{"compound": "diamond cubic Si", "system": "cadmium interstitial defect, charge +1, spin 1/2, about Td symmetry, nucleus: Si with 4 Si at 2.34 to 2.35 Å, 4.88 Å from the atom with the most spin, mean of 4 alike", "method": "HSE06", "remark": "this charge is never the stable one; probably depends on the cell's size; the isotropic part lacks core polarization", "²⁹Si HFC Axx (principal value of smallest magnitude) [MHz]": -63.5, "²⁹Si A-tensor principal component of second-largest magnitude [MHz]": -63.5, "largest-magnitude principal value of the ²⁹Si hyperfine tensor [MHz]": -76.7}
{"compound": "4H-SiC", "space_group": "#186", "system": "substitutional nitrogen impurity at the carbon site neighboring a silicon-site vacancy, 4H polytype, charge -1, spin 1, on the hexagonal site of C and the quasi-cubic site of Si, about Cs symmetry, nucleus: Si with 4 C at 1.82 to 1.90 Å, 1.82 Å from the atom with the most spin, mean of 2 alike, the higher in isotropic coupling's size of 2 such", "method": "HSE06", "remark": "the isotropic part lacks core polarization", "²⁹Si HFC Axx (principal value of smallest magnitude) [MHz]": 14.0, "²⁹Si A-tensor principal component of second-largest magnitude [MHz]": 14.7, "largest-magnitude principal value of the ²⁹Si hyperfine tensor [MHz]": 15.2}
{"compound": "beta-Si3N4", "system": "substitutional magnesium impurity at the silicon site neighboring a substitutional oxygen impurity at the nitrogen site, charge 0, spin 1/2, on the N site with 3 Si at a mean 1.74 Å, about C1 symmetry, nucleus: Si with 4 N at 1.73 to 1.74 Å, 3.34 Å from the atom with the most spin", "method": "HSE06", "remark": "the isotropic part lacks core polarization", "²⁹Si HFC Axx (principal value of smallest magnitude) [MHz]": 3.01, "²⁹Si A-tensor principal component of second-largest magnitude [MHz]": 4.40, "largest-magnitude principal value of the ²⁹Si hyperfine tensor [MHz]": 4.54}
{"compound": "alpha-quartz SiO2", "space_group": "#154", "system": "substitutional gallium impurity at the silicon site, charge +1, spin 1, about C1 symmetry, nucleus: Si with 4 O at 1.58 to 1.69 Å, 1.69 Å from the atom with the most spin, the lower in isotropic coupling's size of 2 such", "method": "HSE06", "remark": "HSE06, which gave the structure, may spread the hole too far; the isotropic part lacks core polarization", "²⁹Si HFC Axx (principal value of smallest magnitude) [MHz]": 14.2, "²⁹Si A-tensor principal component of second-largest magnitude [MHz]": 14.7, "largest-magnitude principal value of the ²⁹Si hyperfine tensor [MHz]": 15.6}
{"compound": "sinoite (Si2N2O)", "system": "silicon-site vacancy neighboring a hydrogen interstitial defect, charge -2, spin 1/2, about C1 symmetry, nucleus: Si with 1 O at 1.63 Å and 3 N at 1.70 to 1.75 Å, 1.7 Å from the atom with the most spin", "method": "HSE06", "remark": "the isotropic part lacks core polarization", "²⁹Si HFC Axx (principal value of smallest magnitude) [MHz]": 18.1, "²⁹Si A-tensor principal component of second-largest magnitude [MHz]": 25.6, "largest-magnitude principal value of the ²⁹Si hyperfine tensor [MHz]": 25.8}